Computed values

[r2SCAN] MnP-structured PtSi(010) dosed with 8.2 O atoms per nm² at random positions and annealed, mean of 2 samples, 134 Å² surface cell: mean Pt-O nearest-neighbour distance for bonds between added atoms and the substrate = 2.10 Å, mean Si-O nearest-neighbour distance for bonds between added atoms and the substrate = 1.63 Å